LaZn$_{2}$ (P6/mmm, no. 191) by PBEsol (remark: without LO-TO splitting) → ω$_{max}$(Γ) 168 1/cm
Pb$_{3}$ZrTi$_{2}$O$_{9}$ (Pm, no. 6), -1.5% [010] uniaxial strain, lateral dimensions fixed by PBEsol → ΔE vs. the undeformed cell 2.137 meV per atom, uniaxial stress σ (positive in tension) -3.503 GPa
In$_{2}$GaS$_{3}$ (Immm, no. 71) by PBEsol → density of electronic states g(E) within roughly 0.2 eV on either side of the Fermi level 0.320 states/eV per atom
Pb$_{2}$HfZrO$_{6}$ (Fm$\bar{3}$m, no. 225) by r2SCAN → mass density 9.090 g/cc, average nearest-neighbor distance 2.240 Å, a 8.292 Å, average Pb-site bond length (12 nearest neighbors) 2.932 Å
NbMo$_{2}$ (Fmmm, no. 69) by PBE → density of electronic states g(E) within roughly 0.2 eV on either side of the Fermi level 0.538 states/eV per atom, average Fermi velocity 7.781 10⁵ m/s
Al$_{2}$AsSb (Cm, no. 8), Cm chemical order, 50% hetero-pairs by PBE+D3(BJ) (remark: doubtful: it includes the strain energy of another functional's geometry) → formation enthalpy -0.20 eV per atom
Ga4BAs2Sb3 (R3m) by PET-MAD-S 1.6 (machine-learned potential) → average volume per atom 24.2 Å³ per atom
In$_{3}$GaSe$_{2}$S$_{2}$ (P3m1, no. 156), -3.6% equibiaxial strain in (0001), other strain components zero by LDA → average electron effective mass 0.12 m0
Ni$_{7}$Pd (Fm$\bar{3}$m, no. 225) by LAK → magnetic moment per atom 0.76 Bohr magnetons per atom
InGaSe$_{2}$, atomically thin sheet by PBEsol → a 3.862 Å, average nearest-neighbor distance 2.554 Å, distance between the outermost atomic planes 5.095 Å, shortest center-to-vertex distance in the Se coordination polyhedron 2.504 Å, distance from selenium to the furthest atom in its first coordination sphere 2.608 Å
Sr3TiMoO7 (I4mm), +1.6% uniaxial strain along [100] by PBEsol → c 20.45 Å, mass density 5.479 g/cc, average nearest-neighbor distance 2.105 Å, shortest center-to-vertex distance in the Mo coordination polyhedron 1.942 Å, distance from molybdenum to the furthest atom in its first coordination sphere 2.056 Å, strain averaged over the two transverse directions -0.360 %
SnGeTe$_{2}$ (Pmn2$_{1}$, no. 31) by LDA → wavenumber of the lowest-lying optical phonon at the Brillouin zone centre (negative if imaginary) 19.56 1/cm
Cd3Ga2O6 (R3m), -3% uniaxial strain along [11-20] by PBEsol → ΔE vs. the undeformed cell 1.496 meV per atom, uniaxial stress σ (positive in tension) -1.287 GPa
HfTi$_{2}$Se$_{6}$, atomically thin sheet, at the lattice parameters of HfZr$_{2}$Se$_{6}$ by HSE06 → EA 4.98 eV
Ca$_{4}$VNbO$_{8}$ (Cmmm, no. 65) by PBE+U → formation enthalpy -3.14 eV per atom
Co$_{2}$PF (R$\bar{3}$m, no. 166), under an applied pressure of 6 GPa by LDA → density of electronic states g(E) within roughly 0.2 eV on either side of the Fermi level 0.670 states/eV per atom, average Fermi velocity 2.763 10⁵ m/s